Calculations on a (001) slab of MoCo₂ (No. 63) (6.1-Å-thick slab) with HSE (remark: doubtful: it includes the strain energy of another functional's geometry) yield a surface energy γ of 0.8 J m-2. With PET-MAD-S 1.6 (machine-learned potential), we obtain for a (101̄1) slab of ZrTi₆Sb₆ (No. 191) (12.9-Å-thick slab) a surface energy γ of 1.1 J m-2. Calculations on a (110) slab of TiIrO₄ (No. 109) (4.6-Å-thick slab) with HSE (remark: doubtful: it includes the strain energy of another functional's geometry) yield a surface energy γ of 1.5 J m-2. Calculations on a (101̄0) slab of LaPdGa (No. 189) (12.4-Å-thick slab) with r2SCAN+rVV10+SOC (remark: doubtful: it includes the strain energy of another functional's geometry) yield a surface energy γ of 1.3 J m-2. Calculations on a (001) slab of Ta (No. 229) (8.2-Å-thick slab) with GGA-PBEsol yield a surface energy γ of 2.8 J m-2. Measurements on Ta (Im-3m) find a mean surface energy of 2.5 J/m² (solid at melting point). Calculations on the (100) surface of K2TiF5 (Immm) (9.9 Å film) with N12 (remark: doubtful: it includes the strain energy of another functional's geometry) yield a surface energy γ of 0.4 J m-2. With r²SCAN, we obtain for a (001) slab of Pb₈Te (No. 139) (7.5-Å-thick slab) a surface energy γ of 0.3 J m-2. With r2SCAN+rVV10, we obtain for the (10-10) surface of Y2Zn6Ge3 (P-62m) (6.5 Å film) (remark: doubtful: it includes the strain energy of another functional's geometry) a surface energy γ of 1.3 J m-2.